Simulation summary

crystal  space group  method  remark  formation energy [eV per atom]  experimental value
stishovite (SiO2)  -  PBE  -  -2.62  formation enthalpy -874.4 kJ/mol (stishovite, 298 K)
HfWSn2Si4O16  P-4m2  PBEsol  -  -2.42  -
Ca4F6BrCl  Pm  PBEsol  -  -3.51  -
Na4Li2ZnGa2  Cm  PET-OMat-S (machine-learned potential)  -  -0.03  -
Ni3Al4  C2/m  PBE  doubtful: it includes the strain energy of another functional's geometry  -0.40  -
InGa3O6  Pc  PBE  -  -1.69  -
Cs2LiGaH6  P-3m1  PBEsol  -  -0.24  -
Ag2S  Cmcm  LDA  doubtful: it includes the strain energy of another functional's geometry  0.03  Ag2S (orthorhombic, P21/c): formation enthalpy -32.61 kJ/mol